First-principles data

(111) face of bare iridium, ordered monolayer of the phosphonic acid C6H6F9O3P (R-PO(OH)2 → RPO3H* + ½ H2, R = 1H,1H,2H,2H-perfluorohexyl), coverage 2.24 molecules nm⁻², 1 per surface cell by optB88-vdW on rev-vdW-DF2 geometries (remark: not checked against measurements; a thicker slab probably binds a little more strongly) => ΔE_rxn per molecule (vs uncoated surface + gas, negative if favourable) -1.71 eV
α-cristobalite SiO2(101) surface with 4.9 single silanol groups per nm², O atom (in CrHO3; bonded to Cr; one of 2 alike) of the adsorbed product of the step O-CrO2Cl* + H2O → O-CrO2(OH)* + HCl (earlier: CrO2Cl2 binds at O-H and loses Cl as HCl), coverage 0.61 × 10¹⁴ cm⁻² by r2SCAN ΔSCF on r2SCAN+rVV10 geometries (remark: its lab check passed, but had no case like this; the product may have lower forms; less sure, as electrons probably drifted into a level that the hole pulls down) => EB(O 1s) (adsorbate-free surface E_vac = 0, calibrated to one experimental line) 537.19 eV, binding energy offset of the oxygen 1s photoemission peak from the substrate's own peak -0.78 eV, O 1s core-level shift from the substrate line (final-state part only) -1.50 eV
(2×2)-O/Ru(0001) (0.25 ML, hcp hollow), O atom (bonded to C and Hf; one of 2 alike) of intact adsorbed Hf(OtBu)4, coverage 0.57 × 10¹⁴ cm⁻² by r2SCAN+rVV10 (remark: a bond of the surface opens) => bond length d(O-C) 1.42 Å, bond length d(O-Hf) 1.93 Å, height above the topmost non-hydrogen atom of the adsorbate-free surface 2.6 Å
amorphous indium-zinc oxide (5:1 In:Zn), O atom (of those within 4 Å) whose 1s level changes most at an O vacancy (charge 0) by HSE06 on r2SCAN geometries (remark: such values missed their lab check; a learned potential made the glass; most sites may ionize in a larger cell; some sites aren't minima in HSE06; some sites include a lasting rearrangement of the glass) => mean magnitude of the ¹⁷O quadrupolar coupling constant C_Q over the 8 sites coordinated by 3 In and 1 Zn 2.56 MHz, ⟨abs(C_Q)⟩ of ¹⁷O over 4 sites bonded to 4 In 2.47 MHz
amorphous indium-gallium oxide (1:2 In:Ga), In atom (bonded to 6 O; 2.70 Å from the defect) at an O vacancy holding one H (charge -1; as H on metal; the missing O was bonded to 1 In and 2 Ga; nearest metals Ga at 1.5 Å, In at 1.6 Å, Ga at 2.3 Å, Ga at 3.3 Å and In at 3.4 Å) by HSE06 on r2SCAN geometries (remark: such values missed their lab check, which had only other elements; a learned potential made the glass; metals trap two of the electrons, and in HSE06 such forms are almost never as stable as charge +1) => indium-115 quadrupolar coupling C_Q -212 MHz
ZrO$_2$ glass, reaction Zr-O + HBr → Zr-Br + H-O of one molecule with one Zr-O bond, local geometry of one site selected for a low transition state: Zr–O 1.96 Å, Zr–O–Zr 146°, 6 O nearest neighbours at the attacked Zr, 2 Zr at the leaving O by r2SCAN on r2SCAN+rVV10 geometries (remark: the same calculation in r2SCAN+rVV10 missed its lab check on reaction energies; a learned potential made the glass; other bonds change too; the search is unsure in glasses with a metal) => energy change on reaction, starting from the free gas and the gas-free glass (negative when favoured) 0.51 eV
AlN:Ca,Ti (8.33 and 8.33 cat%, respectively), layered hexagonal structure with the layers fixed flat, εxx = εyy = +3% referred to the wurtzite phase's (0001) plane, one SQS realization, Al40Ca4Ti4N48 by HSE06 on r2SCAN+rVV10 geometries (remark: not checked against measurements) => top of the valence band relative to that in the wurtzite film after aligning at the anion sites 0.73 eV, lowest unoccupied eigenvalue with the wurtzite film's set to zero (anion alignment) -0.02 eV
reaction Al(C2H5)2(dmap)* → Al(C2H5)2* + dmap* on Al/Cu-terminated θ-CuAl2(101), dmap: 1-dimethylamino-2-propoxide by harmonic transition-state theory on r2SCAN+rVV10//rev-vdW-DF2 (remark: the same calculation in rev-vdW-DF2 missed its lab check on barriers) => log10(kf/s⁻¹) at 200 °C 3.6, log10(kf/s⁻¹) at 300 °C 5.2, log10(kf/s⁻¹) at 400 °C 6.3, log10 of the reverse rate constant in s⁻¹ at 300 °C, per site at unit coverages 5.9, log10 of the reaction probability per incident gas molecule at 300 °C 0.0
rhombohedral perovskite AlLaO3, Cu-on-Al substitution, spin state with total moment 0 μB for defect charge +2 and 1 μB for defect charge +1 by HISS (remark: the spin is unsure; a lower electronic state was found; such values missed their lab check) => luminescence band width at 0 K for capture of an electron by the defect with charge +2 0.56 eV
perovskite SrHfO3 with 1 Bi for Sr and 1 Na for Sr in 8 formula units, lowest arrangement found, stress-free, space group P1, pseudocubic axes a ≤ b ≤ c by r2SCAN+rVV10 (remark: not checked against measurements; functionals give different space groups) => a 4.056 Å, cell parameter along the b axis 4.061 Å, cell length c 4.077 Å, cell volume per formula unit 67.15 Å³, average M–X–M angle between connected octahedra 155.5 degrees, largest deviation of α, β or γ from 90° 0.5 degrees
4H-SiC(0001):H (1 H per top Si), etch step (*C)3Si• + CH3F(g) → (*C)3SiF + CH3(g) (the dangling bond taking F from CH3F), 0.98 nm² slab model by rev-vdW-DF2//r2SCAN+rVV10 (remark: r2SCAN+rVV10 missed its lab check on barriers; a barrierless path may exist; on the hexagonally stacked one of this polytype's two terraces; semilocal DFT tends to lower or remove radicals' barriers) => E_act (adsorbed reactants → TS) 0.43 eV, relative TS energy (separated reactants = 0) 0.30 eV, reverse barrier height measured from the adsorbed product state 1.94 eV
Si0.5Ge0.5(100), with OH on each dimer's Si and H on its Ge, on alternate sides of the row, band of the bend of OH bonded to Si (mixed with the Si-O stretch of OH bonded to Si; motion of the slab's own bonds; 2 modes per cell) at the reacting site after the step O-H* + SiMe3(NMe2) → O-SiMe3* + HNMe2, 1.2 nm² cell by GGA-PBEsol (remark: one random arrangement of the alloy; the product may have lower forms) => harmonic vibrational frequency (intensity-weighted average) 883 cm^-1
amorphous In-Ga-Zn-O (In:Ga:Zn = 3:1:1), O atom (bonded to 2 In and 2 Zn at 1.97 to 2.14 Å), undefected host, quenched structure no. 6 by r²SCAN (remark: such values missed their lab check; a learned potential made the glass) => ¹⁷O quadrupolar coupling constant C_Q 3.17 MHz, quadrupolar asymmetry parameter ηQ 0.16
complex of InH3 with BH2CH3 formed when InH2(CH3) and BH3 exchange ligands in the gas phase, singlet state by PW6B95-D3(BJ)//ωB97X-D3(BJ) (remark: not checked against measurements) => enthalpy relative to the separated reactants at 298 K -145.3 kJ mol⁻¹
reaction AlH2(iPr-amd)* → AlH2* + iPr-amd* on Al-terminated NiAl(100), iPr-amd: N,N'-diisopropylacetamidinate by rev-vdW-DF2 (remark: the barrier may be far too high, as the path may not begin at the reactant's lowest pose) => dTS(Al-N), breaking bond 2.48 Å, TS imaginary mode frequency with a frozen slab (absolute value) 79 cm^-1, net adsorbate charge at the transition state from Bader analysis -1.72 e, zero-point energy correction to the forward activation energy 0.04 eV
bilayer of GaSe-type GaInS2 (S-In-Ga-S from the bottom) on PtSe2 in AbC BccB stacking, stacking notation starts at the bottom, capitals mark anions, common in-plane lattice imposed on the layers by rev-vdW-DF2 with spin-orbit coupling (remark: not checked against measurements) => calculated Eg 0.97 eV
monoclinic HfO2 (space group P21/c), Zr on Hf's site next to interstitial H, charge 0, spin 1/2, about C1 symmetry, nucleus: O with 3 Hf at 2.13 to 2.26 Å and 1 Zr at 2.17 Å, 2.17 Å from the atom with the most spin by r2SCAN on HSE06 geometries (remark: this charge is never the stable one) => Voronoi spin population of the atom 0.075 electrons
bare α-Al2O3 (0001) substrate, F atom (bonded to Ta; one of 2 alike) of intact adsorbed TaF5, coverage 0.73 × 10¹⁴ cm⁻² by r2SCAN on r2SCAN+rVV10 geometries => Q_Bader of F (ground state) -0.62 e, Q_Bader of F (final state, incl. core-hole charge) 0.03 e, number of electrons gained by the adsorbate on core-hole formation from Bader analysis, which overestimates the charge transfer 0.26
amorphous In-Zn oxide (In:Zn = 1:3), O atom (bonded to 1 In and 3 Zn; 3.60 Å from the defect) at an O vacancy with one H 3.5 Å away (charge -1; as H on metal; the missing O was bonded to 1 In and 3 Zn; the metals nearest to the vacant site are Zn at 1.5 Å, Zn at 2.0 Å, Zn at 2.1 Å, In at 2.1 Å and In at 3.5 Å) by HSE06 on r2SCAN geometries (remark: such values missed their lab check; a learned potential made the glass; it may ionize in a larger cell; metals trap two of the electrons, and in HSE06 such forms are almost never as stable as charge +1) => ¹⁷O quadrupolar coupling constant C_Q 2.33 MHz
single nitrogen atom on the (100) face of molybdenum by GGA-PBEsol (remark: probably depends on the cell's size) => shortest distance to an Mo atom at the transition state of the lowest-barrier hop 1.87 Å, zTS − z_top(clean) for the lowest-barrier hop 1.21 Å, Bader charge at the saddle point of the lowest-barrier hop -1.09 e, size of the adatom's Hirshfeld spin moment at the activated state of the easiest hop 0.00 μB
SiO2 on strain-free, (001)-oriented Si0.25Ge0.75, O atom (bonded to 2 Si at 1.60 to 1.66 Å with an angle of 134°; 3.4 Å from the defect's centre; 1.5 Å into the amorphous SiO2 from the interface) at a Ge dangling bond (backed by two Ge and one Si) (charge -1; 0.3 Å into the Si0.25Ge0.75 from the interface) in a stack by HSE06 ΔSCF (remark: atoms' shifts narrowly missed their lab check; one small model of the interface; the alloy is an ordered stand-in) => O 1s CLS vs. the same atom with the defect absent -0.75 eV
bare C54-TiSi2(001), surface Ti atom (bonded to H and 8 Si, and to C of the adsorbate; level with the adsorbate-free surface's top heavy atom) beside intact adsorbed dicobalt hexacarbonyl tert-butylacetylene, coverage 0.64 per nm² by PBEsol ΔSCF on r2SCAN+rVV10 geometries (remark: its lab check passed, but had no case like this; the thin slab distorts; the surface is metastable, as it has a lower form; partly dissociated, with a bond stretched by over 18%; its calibration, in a metal, may not carry over) => Ti 2p3/2 core-level binding energy (CLBE, Fermi-level reference, aligned to one measured peak) 453.75 eV
diamond (C), defect pair of interstitial H and a single vacancy, spin state with total moment 1 μB for defect charge 0 and 2 μB for defect charge -1 by HISS (remark: may be a broken-symmetry spin state; such values missed their lab check) => luminescence band width at 0 K for capture of an electron by the defect with charge 0 0.24 eV, emission FWHM at 0 K for hole capture in charge state -1 0.26 eV
amorphous In-Ga oxide (In:Ga = 1:1), O atom (bonded to 3 In and 1 Ga; 2.46 Å from the defect) at an O vacancy holding one H (charge -1; as H on metal; the missing O was bonded to 1 In and 2 Ga; nearest metals Ga at 1.6 Å, Ga at 1.6 Å, In at 2.3 Å, In at 3.4 Å and Ga at 3.6 Å) by LAK on r2SCAN geometries (remark: such values missed their lab check; a learned potential made the glass; metals trap two of the electrons, and in HSE06 such forms are almost never as stable as charge +1) => ¹⁷O quadrupolar coupling constant C_Q -2.86 MHz